B on Si's site with added H near the interface of nitrided SiO2 on the polar faces of 4H-SiC, 3.7 Å into the 4H-SiC from interface 1, the Si face, (0001), of 4H-SiC against nitrided SiO2 by HISS (remark: one site in one model; not checked against measurements) → energy change on passivation with the atomic chemical potential set by H$_{2}$ molecules and the Fermi level at the center of the 4H-SiC bandgap (negative if energy is released) -1.21 eV
C on N's site with added H near the interface of Si3N4 on the polar faces of GaN, 6.0 Å into the GaN from interface 2, the N face, (000-1), of GaN against Si3N4 by HISS (remark: one site in one model; not checked against measurements) → E$_{pass}$ (vs. H$_{2}$ molecules, E$_{F}$ at GaN midgap, exothermic if negative) -0.25 eV